| Crystal | Symmetry | Method | Remark | Energy of mixing from YSc2AlN4 and YSc2GaN4 in the Cm structure [meV/atom] |
|---|---|---|---|---|
| Y2Sc4AlGaN8 | P1 | WC | doubtful: it includes the strain energy of another functional's geometry | 0.724 |